- Bi3SbTe2 (010) (C2/c, monoclinic), 20.9-Å-thick slab: BEEF-vdW (remark: doubtful: it includes the strain energy of another functional's geometry) surface energy 0.20 J/m2
- Al2GeO5 (001) (Cmcm, orthorhombic), 9.4-Å-thick slab: r2SCAN surface energy 1.53 J/m2